First-principles data

germanium dangling bond with two Si back-bonds and one Ge back-bond near the SiO₂/Si₀.₅Ge₀.₅(001) interface, Si₀.₅Ge₀.₅ relaxed, 1.4 Å into the Si0.5Ge0.5 from interface 1, total charge 0, reaction: Ge• + H2O → Ge-OH + H
functional: r²SCAN+rVV10
remark: one path at one site in one model; the released atom ends up bonded, not free; more than one step, with one saddle converged; not checked against measurements
energy of the transition state with respect to the neutral dangling bond plus free H₂O: 1.33 eV

a Si dangling bond (backed by two Si and one O) near the interface of HfO2 on Si(001), 0.6 Å into the Si from interface 2, the lower (001) face of Si against HfO2, total charge 0, reaction: Si• + H2O → Si-OH + H
functional: r²SCAN
remark: one path at one site in one model; the released atom ends up bonded, not free; more than one step, with one saddle converged; not checked against measurements
energy of the transition state with respect to the neutral dangling bond plus free H₂O: 0.41 eV